Simulation summary

A surface Ru atom (bonded to O and 9 Ru, and to F of the adsorbate; 1.2 Å below the adsorbate-free surface's top heavy atom; one of 3 alike) beside reacted SF4 (split into F3S (on Ru) and F (on Ru)) on Ru(0001) with one hcp-bound O atom per four top-layer Ru atoms (2×2 periodicity) (areal coverage of 0.99 per square nanometer) was studied in RPBE ΔSCF on r2SCAN+rVV10 geometries (remark: its lab check passed, but had no case like this; other products may be lower), where its core-level Ru 3d5/2 binding energy (from the Fermi level, calibrated to one measured line) equals 280.20 eV and its core-level Ru 3d5/2 binding-energy shift (relative to the substrate's own line) equals 0.20 eV.

A surface Ru atom (bonded to 6 Al and 4 Ru, and to 2 O and Ru of the adsorbate; 0.1 Å above the adsorbate-free surface's top heavy atom; one of 2 alike) beside intact adsorbed RuO4 on clean (110)-oriented RuAl surface (areal coverage of 1.00 per square nanometer) was studied in r2SCAN ΔSCF on r2SCAN+rVV10 geometries (remark: its lab check passed, but had no case like this; partly dissociated, with a bond stretched by over 18%; its calibration, in a metal, may not carry over; at best metastable, as a reacted form is lower), where its core-level Ru 3d5/2 binding energy (from the Fermi level, calibrated to one measured line) equals 279.47 eV.